At the LDA level, Al2 Ge2 O8 Sr1 in P-3, trigonal (remark: doubtful) shows a hole mass (harmonic mean over directions) of 5.334 m_e.
According to r2SCAN+SOC, Cd1 S2 Sn1 in P6$_3$mc, hexagonal has a hole mass (harmonic mean over directions) of 0.992 m_e.